[r2SCAN] TiVGaC [P-3m1]: density of states at the Fermi energy = 0.34 per eV per atom
[r2SCAN] Sc4Rh5Ga [P4/mmm]: density of states at the Fermi energy = 0.24 per eV per atom
[r2SCAN] YMgIr₄ [F4̄3m]: density of states at the Fermi energy = 0.88 per eV per atom
[r2SCAN] CaYNiS₃ [Cmcm]: density of states at the Fermi energy = 0.33 per eV per atom
[r2SCAN] CaMgZnIn [F4̄3m]: density of states at the Fermi energy = 0.26 per eV per atom
[r2SCAN] ScNbCo [C2/m]: density of states at the Fermi energy = 0.73 per eV per atom
[r2SCAN] BaMgGa2Si [Imm2]: density of states at the Fermi energy = 0.20 per eV per atom
[r2SCAN] Zr4TiRu5 [P4/mmm]: density of states at the Fermi energy = 0.26 per eV per atom
[r2SCAN] Ca₂NbPt₄Ge₃ [P4̄m2]: density of states at the Fermi energy = 0.69 per eV per atom
[r2SCAN] Ti₃Mn₄Si₄ [Immm]: density of states at the Fermi energy = 0.38 per eV per atom
[r2SCAN] Zr₆RhAl₂ [P6̄2m]: density of states at the Fermi energy = 1.12 per eV per atom
[r2SCAN+rVV10] Ba6NiPt2 [C2/m]: density of states at the Fermi energy = 0.46 per eV per atom
[r2SCAN+rVV10] Ba4TeSeI2 [P2/m]: density of states at the Fermi energy = 0.46 per eV per atom
[r2SCAN+rVV10] La4Bi4O3S8F [I-42m]: density of states at the Fermi energy = 0.19 per eV per atom
[r2SCAN] Hf₂TiIrAu₂Al₃ [Amm2]: density of states at the Fermi energy = 0.49 per eV per atom
[r2SCAN] CaMgAg2Al2 [P-3m1]: density of states at the Fermi energy = 0.38 per eV per atom
[r2SCAN] YZr₇ [Fm3̄m]: density of states at the Fermi energy = 1.49 per eV per atom
[r2SCAN] Y₅Cu₄In [P4/mmm]: density of states at the Fermi energy = 0.64 per eV per atom
[r2SCAN] Zr6Cu5Al [Immm]: density of states at the Fermi energy = 0.71 per eV per atom
[r2SCAN] Ba₃Au₂Zn₃ [Cmcm]: density of states at the Fermi energy = 0.74 per eV per atom
[r2SCAN] Y₃Mg₂RuIr₂Zn [Amm2]: density of states at the Fermi energy = 0.31 per eV per atom
[r2SCAN] TiTa2C2 [C2/c]: density of states at the Fermi energy = 0.55 per eV per atom
[r2SCAN] La2Pd9Al16 [Immm]: density of states at the Fermi energy = 0.26 per eV per atom
[r2SCAN] Hf₂InC (hafnium indium carbide) [R3m]: density of states at the Fermi energy = 0.21 per eV per atom
[r2SCAN] CoPd₈Zn₂ [C2/m]: density of states at the Fermi energy = 0.60 per eV per atom
[r2SCAN] Dy₃InC [Pm3̄m]: density of states at the Fermi energy = 0.078 per eV per atom
[r2SCAN] Sc₂Ir₃Ge [R3̄m]: density of states at the Fermi energy = 0.61 per eV per atom
[r2SCAN] Tb₂FeC₄ [Ibam]: density of states at the Fermi energy = 0.039 per eV per atom
[r2SCAN+U] Sr₂FeAlO₆ [P4/mmm]: density of states at the Fermi energy = 0.27 per eV per atom
[r2SCAN] Nb₂Se₂S [P2₁/m]: density of states at the Fermi energy = 0.37 per eV per atom
[r2SCAN] Pt₉AgSn₂ [P4/mmm]: density of states at the Fermi energy = 0.80 per eV per atom
[r2SCAN] Tb₄Fe₃B₆ [C2/m]: density of states at the Fermi energy = 0.28 per eV per atom